{"compound": "ZrHfCd2N4", "space_group": "Imma", "system": "Imma order with 62% unlike pairs", "method": "r2SCAN+rVV10+SOC", "density of states within about 0.4 eV of the Fermi level [states/eV per atom]": 0.091}
{"compound": "Zr5CdPb3", "space_group": "P63/mcm", "system": "+0.5% biaxial strain in the (0001) plane", "method": "r2SCAN", "density of states within about 0.4 eV of the Fermi level [states/eV per atom]": 0.729, "energy relative to the unstrained cell [meV/atom]": 0.745, "mean in-plane stress, positive in tension [GPa]": 1.174}